Simulation summary

crystal	symmetry	theory	computed band gap [eV]
AgMgGe₂O₆	C2/c, #15	HSE	2.0
RaSrTe₂	R3̄m, #166	HSE	2.4
KAgPaTe₃	Cmcm, #63	HSE	1.9
C6H16BrN	P21	HSE	6.5
Sc₄SnN₃	P6₃/mmc, #194	HSE	0.0
ZrTiBr₄	Cm, #8	HSE	1.1
K₂MgTe₂	Ibam, #72	HSE	3.3
LaIrPdGe₂	P4/nmm, #129	HSE	0.0
Ba₁₂SrAu₇	R3̄, #148	r²SCAN	0.0
BiGa2SbO8	Cmmm	HSE	1.6
C10H22Cl4Cu2N2	P21/c	HSE	4.5
CoC₆O₂N₆H₈	C2/m, #12	HSE	4.2